| crystal | case | functional | remark | result |
|---|---|---|---|---|
| elementary step Al(CH₃)₃Cl* + * → Al(CH₃)₃* + Cl* on Ru(0001) | - | RPBE//rev-vdW-DF2 | a bond is so stretched that an adsorbate may be little more than its pieces; the barrier may be far too high, as the path may not begin at the reactant's lowest pose; further bonds break past the saddle | activation barrier relative to the adsorbed reactant 1.17 eV |
| elementary step CH₃NH* + * → CH₂NH* + H* on Ir(111) | - | optB88-vdW//rev-vdW-DF2 | the same calculation in rev-vdW-DF2 missed its lab check | activation barrier relative to the adsorbed reactant 0.67 eV |
| surface reaction MoO₂(a) → MoO(a) + O(a) on the Si termination of hexagonal MoSi₂(101̄1) | - | optB88-vdW//rev-vdW-DF2 | the same calculation in rev-vdW-DF2 missed its lab check | activation barrier relative to the adsorbed reactant 0.88 eV |
| O₂* → 2 O* on acac-precovered Rh(111) (1.3 acac/nm²) | 1.57 nm² cell, acac: acetylacetonate | optB88-vdW//rev-vdW-DF2 | the same calculation in rev-vdW-DF2 missed its lab check on clean surfaces' barriers | activation barrier relative to the adsorbed reactant 0.04 eV; transition-state energy relative to the separately adsorbed products 2.69 eV |
| breakdown of CH₃NH₂ already adsorbed on Ni/Si-terminated NiSi(111) into CH₃* and NH₂* | - | optB88-vdW//rev-vdW-DF2 | the same calculation in rev-vdW-DF2 missed its lab check | activation barrier relative to the adsorbed reactant 1.64 eV; apparent activation energy relative to the gas-phase reactant 0.19 eV |
| reaction CH₂C(CH)C(CH₂)CH₂* → CH₂C(CH₂)C(CH)CH* + H* on Ru/Si-terminated CsCl-type RuSi(110) | - | RPBE//rev-vdW-DF2 | - | activation barrier relative to the adsorbed reactant 0.75 eV |
| CH₂NCH* dissociation to CH₂NC* + H* over ε-TaN(101̄1) with N termination | - | rev-vdW-DF2 | this method missed its lab check; the barrier may be too low, as DFT didn't follow the whole path | activation barrier relative to the adsorbed reactant 1.22 eV |
| dissociation step *CCC → *C2 + *C on the (110) facet of IrAl terminated by both Al and Ir | - | RPBE//rev-vdW-DF2 | - | activation barrier relative to the adsorbed reactant 1.40 eV |